| Crystal | Space group | System | Theory | Remark | Result | measured |
|---|---|---|---|---|---|---|
| tetragonal lanthanum oxybromide | P4/nmm, #129 | (100)-oriented surface, 12.3 Å slab | MS-PBEl | - | electron affinity 1.4 eV | - |
| monoclinic Cd2SnTe5Zn2 | Cm, #8 | neutral point defect V_Te (next to 2 Zn), 30-atom supercell, referenced to the pure elements | OFR2 | doubtful: it includes the strain energy of another functional's geometry | defect formation energy 1.2 eV | - |
| alpha-tellurium dioxide | - | point defect Re_Te, sublattice concentration 1/8 | DFT-HSE06 | - | calculated widest gap near the Fermi level 2.619 eV; calculated gap between filled and empty levels 2.619 eV; net spin moment of the cell 3 μB | undoped TeO2 (α, P41212): optical gap 3.75 eV |
| Nb3WMo8 | Immm | - | DFT-HSE06 | - | calculated band gap 0.0 eV | - |
| τ-manganese aluminum | P4/mmm, #123 | - | r2SCAN+rVV10 | - | density of states within about 0.4 eV of the Fermi level 0.515 states/eV per atom; spin polarisation near the Fermi level -41.41 %; largest spin moment on one atom 2.825 μB | MnAl (τ, P4/mmm): ordered moment 1.94 μB (for Mn) |
| Ir2Sn3 | C2/c | (100) surface, 9.9 Å film | DFT-r2SCAN | - | work function 4.3 eV | - |
| rhombohedral HfS6SnTi | R3, #146 | - | PET-OMat-S+D3(BJ) (machine-learned potential) | - | volume 21 Å³ per atom | - |
| VMn2As | Fm-3m | Ge substituting for As, 1 in 8 | DFT-PBEsol | - | density of states within about 0.4 eV of the Fermi level 0.574 states/eV per atom | - |
| monoclinic Al4AsGa4P7 | Cm, #8 | point defect Si_P (site 6 of 7), sublattice concentration 1/21 | TM | doubtful: it includes the strain energy of another functional's geometry | substitution energy 2.4 eV | - |
| tetragonal Ag2GeLaSn | I4mm, #107 | point defect Si_Ge, sublattice concentration 1/5 | MACE-MPA-0 (machine-learned potential) | - | substitution energy 0.1 eV | - |
| stannite-type CZGS | - | point defect Cd_Zn, sublattice concentration 1/5 | DFT-r2SCAN | - | lattice constant a 5.320 Å; lattice constant c 10.61 Å; mean distance from the doped site to its 4 nearest neighbours 2.524 Å; change in volume per atom 1.359 % | - |
| PdCu6 | R-3m | neutral Pd vacancy, 28-atom cell, Cu-rich | DFT-PBEsol | - | defect formation energy 1.2 eV | - |